When the (100) surface of V$_{2}$WSi$_{2}$ (vanadium tungsten silicide) (space group P4/mbm, no. 127) (9.7 Å thick) is calculated with r2SCAN, the avg. NN distance r$_{NN}$ is 2.430 Å, the height difference between the highest and lowest nuclei in the film is 8.368 Å and the minimum interatomic distance is 2.356 Å. We ran N12 on NdP$_{5}$ (neodymium phosphide) (space group P2$_{1}$/m, no. 11) (remark: doubtful: the result may owe much to the strain of another method's geometry) and found that its DOS within ~0.4 eV of E$_{F}$ is 0.645 states/eV per atom. We ran PET-MAD-S 1.6 (machine-learned potential) on Cu$_{2}$SiS$_{2}$Se(010) (space group Imm2, no. 44) (11.0 Å thick) and found that its γ$_{surf}$ is 0.3 J m-2. We ran r2SCAN on substitutional lanthanum on the strontium site (12-fold site) in Ba$_{11}$Sr$_{3}$ intermetallic (space group C2/m, no. 12) (site fraction 1/6) and found that its DOS within ~0.4 eV of E$_{F}$ is 1.743 states/eV per atom. When a neutral vacancy on the nitrogen sublattice in Ti$_{2}$PdN (titanium palladium nitride) (space group R$\bar{3}$m, no. 166) (28-atom supercell, referenced to the pure elements) is calculated with r2SCAN, the formation enthalpy is 4.5 eV. We ran HSE06 on the (10-10) surface of Sc3PtGa5 (space group P-62m) (11.4 Å film) and found that its computed band gap is 0.0 eV. We ran TASK on substitutional arsenic on the selenium site (next to 4 Cd) in BeCd$_{4}$Se$_{5}$ (beryllium cadmium selenide) (space group I$\bar{4}$, no. 82) (site fraction 1/15) and found that its net spin magnetisation per cell is 0.999 μ_B and its largest local spin magnetic moment μ$_{spin}$ is 0.276 μ_B. When Hf$_{2}$CoSi$_{2}$ (hafnium cobalt silicide) (space group C2/m, no. 12) is calculated with HSE06, the computed band gap is 0.0 eV. When a slab model of the (101) surface of Nb$_{2}$Co intermetallic (t ≈ 10 Å, outermost Co atoms replaced with Ni) is calculated with PBEsol, the avg. NN distance r$_{NN}$ is 2.489 Å, the separation of the outermost nuclei along the surface normal is 7.954 Å and the substituent–host nearest-neighbor distance in the film is 2.464 Å. We ran PBEsol on a neutral vacancy on the aluminum sublattice (9-fold site) in Y$_{3}$Ru$_{2}$Al$_{9}$ intermetallic (space group Immm, no. 71) (cell size N$_{atoms}$ = 42) and found that its DOS within ~0.4 eV of E$_{F}$ is 0.476 states/eV per atom. When Ag$_{2}$HgSI$_{2}$(100) (space group Cmc2$_{1}$, no. 36) (20.3 Å thick) is calculated with sX-LDA, the electron affinity χ is 4.5 eV. We ran r²SCAN+SOC on substitutional tantalum on the zirconium site (next to 6 Se) in Zr$_{2}$TiS$_{2}$Se$_{4}$ (space group P3m1, no. 156) (site fraction 1/8) (remark: doubtful: it includes the strain energy of another functional's geometry) and found that its substitutional energy is 2.0 eV. When SiC$_{2}$N$_{4}$ (space group Pn$\bar{3}$m, no. 224) is calculated with HSE06, the threshold energy for strong absorption (10 per micrometer) is 5.796 eV, the reflectivity at 589 nm is 5.372 %, the n at 589 nm is 1.603, the extinction coefficient κ (λ = 589 nm) is 0.000, the n at 193 nm is 2.428 and the extinction coefficient κ (λ = 193 nm) is 1.444. We ran PBEsol on ordered In$_{0.5}$Ga$_{0.5}$S$_{0.5}$Se$_{0.5}$(100) (space group Pmn2$_{1}$, no. 31) (9.7 Å thick) and found that its electron affinity χ is 4.5 eV. When Pt substituting for Ti (site 1 of 2) in Ti2Si2MoC5 (space group P3m1) (1 in 8) is calculated with rMS-RPBEl, the DOS within ~0.4 eV of E$_{F}$ is 0.250 states/eV per atom. We ran HSE06 on the (100) surface of ThOsSi$_{3}$ (thorium osmium silicide) (space group I4mm, no. 107) (6.3 Å thick) and found that its computed band gap is 0.0 eV.